Simulation summary

Na2GeMoN4 (space group I-4), +1.6% uniaxial strain along [001] | r2SCAN+D3(BJ)-ATM | energy relative to the unstrained cell 0.612 meV/atom | uniaxial stress, positive in tension 0.886 GPa
Hg3Mg2Zn2Se7 (mercury magnesium zinc selenide) (space group P1, #1) | PET-OMat-S (machine-learned potential) | transverse speed of sound in a polycrystal 1.754 km/s | elastic Debye temperature 194.1 K
CF5NS2 (space group P-1, #2), external pressure of 3 GPa | HSE06+D3(BJ) | lowest optical phonon at the zone centre (negative if imaginary) 50.95 cm⁻¹
Ru3P2 (space group P-3m1) | GGA-PBEsol | volume 13.5 Å³/atom
ZnInGaSe3Te (space group P1) | LDA | hole mass (harmonic mean over directions) 0.239 m_e
AgMn2InTe4 (silver manganese indium telluride) (space group I-42m, #121), -0.75% (001) biaxial strain | HSE06 | theoretical band gap 2.08 eV
Li3TaO4 (space group C2/m), +2% biaxial strain in the (001) plane | HSE06+BSE | binding energy of the lowest direct exciton 1.143 eV | energy of the lowest bright exciton 2.971 eV | refractive index at 589 nm with excitons 2.061
Sr2Ca2Ru4SiGe3 (space group I4mm, #107), +0.8% (001) biaxial strain | r²SCAN | volume 21.9 Å³/atom
Co3Ir3Ni2Si4 (cobalt iridium nickel silicide) (space group I-42m, #121) | PET-OMat-S (machine-learned potential) | transverse speed of sound in a polycrystal 2.375 km/s | elastic Debye temperature 334.5 K
SnTe (space group Pnma), at 1 GPa | rev-vdW-DF2 | density of states within about 0.2 eV of the Fermi level 0.043 states/eV per atom
InB2AsSb2 (space group P3m1) | MACE-MPA-0 (machine-learned potential) | energy of formation 0.27 eV/atom
Ba3MoO6 (space group C2/m) | HISS+SOC (remark: without LO-TO splitting) | top optical phonon 816 cm-1
PdO2 (palladium oxide) (space group P63mc, #186), +0.5% (0001) biaxial strain | r2SCAN+D3(BJ) | lowest optical phonon at the zone centre (negative if imaginary) 43.00 cm⁻¹ | mean lattice thermal conductivity at 300 K 197.2 W/(m K) | lattice thermal conductivity across the c axis at 300 K 293.7 W/(m K) | lattice thermal conductivity along the c axis at 300 K 4.327 W/(m K) | mean lattice thermal conductivity at 300 K with a single isotope of each element 241.5 W/(m K)
GaGe2Sb (space group I-42d, #122), external pressure of 6 GPa | HSE06 | theoretical band gap 0.68 eV
Sr8CoIrAu2 intermetallic (space group I4/mmm, #139) | r2SCAN+SOC | net moment 0.07 μB/atom
In2Al3As4Sb (space group R3m, #160) | HSE06 | energy of formation -0.42 eV/atom
RbScSe2 (rubidium scandium selenide) (space group P-3m1, #164) | PET-OMAD-S (machine-learned potential) (remark: without LO-TO splitting) | top optical phonon 274 cm-1
Sr2NiCuP2 (strontium nickel copper phosphide) (space group Amm2, #38) | SCAN (remark: doubtful) | density of states within about 0.4 eV of the Fermi level 0.372 states/eV per atom
HfAgCuIn (space group F-43m) | SCAN | density of states within about 0.2 eV of the Fermi level 0.314 states/eV per atom | mean Fermi velocity 7.697 10⁵ m/s
Pt2Mg3In intermetallic (space group Pn-3m, #224) | MS-PBEl | energy of formation -0.59 eV/atom
ordered AlP0.875As0.125 (space group R3m, #160) | r2SCAN+D4 | mean electron mass 0.32 m_e
Y2Sc2Se3S (space group Pm, #6) | GGA-PBEsol | lowest optical phonon at the zone centre (negative if imaginary) 95.47 cm⁻¹
Ca2Ge3O8 (space group C2/m) | SevenNet-0 (machine-learned potential) | lowest optical phonon at the zone centre (negative if imaginary) 118.2 cm⁻¹
VB3 (vanadium boride) (space group R-3m, #166) | BLYP | density of states within about 0.2 eV of the Fermi level 0.479 states/eV per atom